Calculated properties

1. a-InGaO (In:Ga = 1:1), Ga atom (bonded to 4 O; 2.72 Å from the defect) at interstitial H (charge +1; as a hydroxyl; nearest metals In at 2.5 Å, Ga at 2.5 Å, Ga at 2.7 Å, Ga at 3.1 Å and Ga at 3.1 Å): HSE06 on r2SCAN geometries (remark: such values missed their lab check; a learned potential made the glass; includes a lasting rearrangement of the glass) quadrupole coupling C_Q of ⁷¹Ga 16.9 MHz
2. the gas-phase dissociative electron attachment e⁻ + Hf(OMe)4(SMe2) → Hf(OMe)3(SMe2) + OCH3⁻: ωB97M-V//ωB97X-D3(BJ) (remark: not checked against measurements) thermochemical threshold energy at 0 K 3.66 eV
3. the reaction Co(CH2CHCH2)(CO)3* → Co(CH2CHCH)(CO)3* + H* on Co/Si-terminated CoSi(100) precovered with 2.6 CH2CHCH2 per nm², 1.56 nm² cell: optB88-vdW//rev-vdW-DF2 (remark: the same calculation in rev-vdW-DF2 missed its lab check on clean surfaces' barriers; any barrier to entering the layer is left out) energy of the transition state relative to the gas-phase reactant -0.87 eV
4. hydrogenated amorphous silicon-carbon alloy (a-SiC:H) with 42 at.% H (model composition Si40C44H60), reaction Si-C + CH3OH → Si-OCH3 + H-C of one molecule with one Si-C bond, at one 1.88 Å bond picked as typical, with the attacked Si bonded to 3 C and 1 Si, and the leaving C to 2 H and 2 Si at angles of 101°, 113° and 116° to the bond: rev-vdW-DF2 on r2SCAN+rVV10 geometries (remark: the same calculation in r2SCAN+rVV10 missed its lab check on reaction energies; the glass is a bond-switching model) reaction energy (from the free gas and the empty glass, negative if favourable) 0.51 eV
5. rutile (titanium dioxide), Tc incorporated on the Ti sublattice, net spin 0 μB at charge +3 and 1 μB at charge +2: HSE (remark: depends on the cell's size; the host also self-traps holes; such energies were too low in their lab check) vertical emission energy if radiative (hole capture at charge +2) 0.15 eV, vertical photoionization energy (hole release from charge +3) 1.97 eV
6. zincblende indium phosphide, pair made of O incorporated on the P sublattice and Be incorporated on the In sublattice, charge 0, atom: In with 1 O at 2.18 Å and 3 P at 2.56 to 2.58 Å, 2.2 Å from the defect: r2SCAN ΔSCF (remark: such values missed their lab check, which had only other elements; one k-point can split like atoms by about 0.3 eV) core-level In 3d binding-energy shift (relative to the perfect crystal) 0.24 eV, initial-state part of the In 3d shift (relative to the perfect crystal) 0.09 eV, final-state (screening) part of the In 3d shift (relative to the perfect crystal) 0.15 eV
7. bare rutile GeO2(110), ordered monolayer of the amine C8H19N (R-NH2 → RNH2*, R = octyl), 4.2 molecules per nm², 3 per cell: rev-vdW-DF2 (remark: this kind of calculation missed its lab check; sensitive to the slab's thickness; not every molecule is bonded to the surface) monolayer thickness (from the uncoated surface's top atom to the molecules', not counting H) 9.4 Å
8. monoclinic hafnium oxide, pair made of W incorporated on the Hf sublattice and Si incorporated on the Hf sublattice, charge +2, atom: Si with 4 O at 1.64 to 1.72 Å, part of the defect: r2SCAN ΔSCF (remark: such values missed their lab check; the frozen core may make Si's shifts 10 to 20% too large) core-level Si 2p binding-energy shift (relative to Si on Hf's site at charge 0) 0.26 eV, initial-state part of the Si 2p shift (relative to Si on Hf's site at charge 0) 0.22 eV, final-state (screening) part of the Si 2p shift (relative to Si on Hf's site at charge 0) 0.04 eV
9. (101) face of alpha-cristobalite SiO2 carrying 4.9 hydroxyls per square nanometre as single silanols, C atom (in C2H7NOSb; bonded to 3 H and N; C-N 1.47 Å) of the adsorbed product of the step O-Sb(NMe2)2* + H2O → O-Sb(NMe2)(OH)* + HNMe2 (earlier: Sb(NMe2)3 binds at O-H and loses NMe2 as HNMe2), coverage 0.61 per nm²: r2SCAN ΔSCF on r2SCAN+rVV10 geometries (remark: not checked against measurements; the product may have lower forms) initial-state part of the C 1s shift (relative to C bonded to 3 H and N in gaseous Sb(NMe2)3) 1.37 eV
10. dissociation of adsorbed HCOOH into adsorbed HCOO and H on CO-precovered Ir(111) (7.8 CO per nm²), 1.03 nm² cell: harmonic transition-state theory on RPBE//rev-vdW-DF2 (remark: the layer rearranges into a higher form than its reference, and a lower one may exist) log10 of the backward rate constant in s⁻¹ (300 °C, per site at unit coverages) 7.3
11. vanadium disilicide in P6222, C40 structure, in shear on (0001) along [01-10], other stresses relaxed: GGA-PBEsol (remark: the same calculation in r2SCAN missed its lab check) ideal shear strength (first peak of the true stress) 23.4 GPa
12. Al diffusion along the coincidence interface of Ru(0001) with N-terminated TiN(111), matched at 16:13 surface cells, rotated by 13.9°, TiN strained by 0.3% and 0.3%: GGA-PBEsol (remark: the same calculation in r2SCAN missed its lab check; an idealized interface) migration barrier of the pair of substitutional Al and a vacancy on Ru sites (along [2-1-10]) 2.64 eV, migration barrier of the pair of substitutional Al and a vacancy on Ru sites (along [01-10]) 2.64 eV